{"formula": "ScZr3In3", "sg": "P63/m", "xc": "DFT (PBEsol)", "elastic stiffness coefficient c44 [GPa]": 25.10, "ν (Hill average)": 0.343, "longitudinal sound velocity vl (polycrystalline) [km/s]": 4.266, "aggregate shear-wave velocity VS [km/s]": 2.086, "Debye temperature from elastic constants [K]": 249.0}